Computed values

crystal & symmetry & case & theory & volume per atom [Å3/atom] \\
\hline
Ti4Mo & I4/m & +1% uniaxial strain along [100] & DFT-PBEsol & 16.2 \\
Sn3GePb10 & R3m & - & DFT (r2SCAN) & 39.1 \\
Mo4GaSiC2 & P-6m2 & - & PET-MAD-S 1.6 (machine-learned potential) & 13.1 \\
monoclinic W4Ge3Si5 & Cm & +3.6% (010) biaxial strain & DFT-PBEsol & 14.8 \\
Cd4As3P5 & P1 & - & DFT-PBEsol & 24.3 \\
BeHg2SSe2 & Cmc21 & - & mBEEF & 23.4 \\
rhombohedral WSiC2 & R3m & ε_[1-100] = +1.6%, uniaxial & DFT (r2SCAN) & 11.7 \\
monoclinic TaMg2N3 & C2/c & - & hybrid DFT (HSE06) & 12.2 \\
monoclinic PbBa4SeI2 & P2/m & -4.5% (001) biaxial strain & PET-OMat-S+D3(BJ) (machine-learned potential) & 41.1 \\
tetragonal AlKSe2 & I-42d & at 6 gigapascals & WC & 23.6 \\
tetragonal Ru2YAsP & I4mm & - & PET-OMat-S (machine-learned potential) & 16.7 \\
orthorhombic Ga2Ru & Fddd & +1% (001) biaxial strain & SCAN & 14.0 \\